First-principles data

With r2SCAN, we obtain for InN in P63mc, hexagonal (WZ, (0001)[1-100] shear loading, other σ_ij = 0) a true (Cauchy) shear stress when sheared by 36.8% of 10.4 GPa and a true (Cauchy) shear stress when sheared by 38.5% of 9.84 GPa. Calculations on a Ga atom (bonded to 4 O at 1.81 to 1.94 Å) in a-Ga-Zn-O (cation ratio Ga:Zn = 2:1) (pristine, quenched model 4) with HSE06 on r2SCAN geometries (remark: such values missed their lab check; a learned potential made the glass) yield a gallium-71 quadrupolar coupling C_Q of 24.2 MHz. With PBEsol on HSE06 geometries, we obtain for substitutional N on the O site in bixbyite In2O3 in Ia-3, cubic (charge +2, spin 1/2, about C1 symmetry, nucleus: O with 4 In at 2.09 to 2.29 Å, 3.23 Å from the atom with the most spin) an isotropic ¹⁷O hyperfine constant A_iso of -6.89 MHz, an axial component of the ¹⁷O hyperfine tensor, (A∥ − A_iso)/2 of -5.13 MHz, an oxygen-17 quadrupole coupling constant (QCC) of -1.33 MHz and a ∫(ρ↑ − ρ↓) dV over the atom's Voronoi cell of 0.032 electrons. Calculations on a kink in a ledge lying along [1-11] on the (110) surface plane of Ta in Im-3m, cubic (averaged over tantalum atoms having 8 neighbors within a 3.41 Å radius, from high-index (17 14 -5) without reconstruction, 12.3 Å between kinks, terraces of width 9.6 Å) with PBEsol yield a displacement Δz from the ideal bulk site along the outward normal of the vicinal surface of -0.23 Å, a mean bond strain with respect to the bulk crystal of -3.1 % and an ε_d − E_F (occupied states only) of -1.54 eV. With rev-vdW-DF2//r2SCAN+rVV10, we obtain for the reaction H2O(g) → O(surface) + H2(g) on Ge(110)–H (one H per surface Ge) after uptake of 0.7 O per nm² (lateral cell area of 1.36 nm²) (remark: r2SCAN+rVV10 missed its lab check on metals) a coverage-averaged reaction energy, 0 → this coverage of -0.10 eV. With r2SCAN, we obtain for Ca on Al's site next to a vacancy of N in wurtzite AlN in P63mc (charge 0, atom: N with 3 Al at 1.83 to 1.84 Å and 1 Ca at 2.20 Å, 2.2 Å from the defect) (remark: the vacancy's electrons may be shared out unevenly) a QTAIM atomic charge of N in the ground state of -2.30 e and a Δq_Bader(N) relative to the pristine bulk of 0.10 e. With harmonic transition-state theory on r2SCAN+rVV10//rev-vdW-DF2, we obtain for the AlBrI–Br bond-breaking step AlBr2I* → AlBrI* + Br* on Al-terminated D023-ZrAl3(110) (remark: the same calculation in rev-vdW-DF2 missed its lab check on barriers) a log10 k_f(200 °C) in s⁻¹ of 12.1, a log10 k_f(300 °C) in s⁻¹ of 12.1, a log10 k_f(400 °C) in s⁻¹ of 12.2, a log10 of the site-normalized backward rate constant in s⁻¹ at unit coverages, 300 °C of 10.9 and a log10 γ at 300 °C, γ = reaction probability per gas-surface collision of 0.0. Calculations on a Ga atom (bonded to 5 O; 3.80 Å from the defect) at interstitial H (charge -1; as a hydroxyl; nearest metals Ga at 2.6 Å, In at 2.7 Å, Ga at 2.8 Å, Ga at 2.9 Å and Ga at 3.2 Å) in a-In-Ga-O (cation ratio In:Ga = 1:5) with HSE06 on r2SCAN geometries (remark: such values missed their lab check; a learned potential made the glass; metals trap two of the electrons, and in HSE06 such forms are almost never as stable as charge +1; includes a lasting rearrangement of the glass) yield a gallium-71 quadrupolar coupling C_Q of -9.9 MHz. Calculations on the reaction O-WCl4* + H2O + H2O → O-WCl3(OH)* + HCl + H2O (co-reactant's ligand exchange; following O-H* + WCl5 → O-WCl4* + HCl; the grafted W is bonded to one O and one OH of the surface) on hydroxylated α-cristobalite SiO2(101) with 4.9 single silanols per nm² (1.63 nm² slab cell) with RPBE//r2SCAN+rVV10 (remark: not checked against measurements) yield an E_coads of both molecules before reaction, negative = bound of -1.43 eV, an energy of reaction between isolated reactants and isolated products of -0.34 eV, an energy of the separated products relative to the separated reactants, at the best site found of -0.14 eV, an E_rxn with the gaseous product still adsorbed, relative to the separated reactants of -0.12 eV and a combined desorption energy of both gas-phase products of -0.21 eV. With r2SCAN ΔSCF on r2SCAN+rVV10 geometries, we obtain for a C atom (in C6H15O3Si; bonded to 3 H and C; one of 3 alike) of reacted Si(OEt)4 (split into C6H15O3Si (on Hf and O) and C2H5O (on Hf)) on fluorinated monoclinic HfO2(001), with 7.6 bridging F per nm² (coverage 0.95 per nm²) (remark: not checked against measurements; one of several forms of this termination; the surface is metastable, as it has a lower form; other products may be lower) a C 1s core-level shift (CLS) relative to C bonded to 3 H and C in gas-phase Si(OEt)4 of 0.36 eV, an initial-state part of the C 1s shift (relative to C bonded to 3 H and C in gaseous Si(OEt)4) of 1.17 eV and a final-state (screening) part of the C 1s shift (relative to C bonded to 3 H and C in gaseous Si(OEt)4) of -0.81 eV. Calculations on an O atom (of a hydroxyl; neighbours Ga at 2.03 Å (which has 5 O), Ga at 2.06 Å (5 O), In at 2.49 Å (5 O); H at 0.983 Å; 0.98 Å from the defect) at interstitial H (charge -1; as a hydroxyl; nearest metals Ga at 2.4 Å, Ga at 2.5 Å, Ga at 2.6 Å, Ga at 3.0 Å and In at 3.1 Å) in amorphous InGaZnO_x (In/Ga/Zn molar ratio 1/4/1) with r2SCAN (remark: such values missed their lab check; a learned potential made the glass; metals trap two of the electrons, and in HSE06 such forms are almost never as stable as charge +1) yield a NQCC C_Q for ¹⁷O of -5.76 MHz and an electric-field-gradient (EFG) asymmetry η of 0.29. With optB88-vdW//rev-vdW-DF2, we obtain for CpH adsorbed on Ni-terminated δ-Ni2Si(100) (axes b < a < c) precovered with 15.3 Si per nm² (simulation cell of 1.05 nm² in the surface plane) (remark: the same calculation in rev-vdW-DF2 missed its lab check on clean surfaces) an adsorbate binding energy (negative = attractive) of -1.35 eV and an adsorption energy difference from the bare surface (positive if weaker) of 0.71 eV.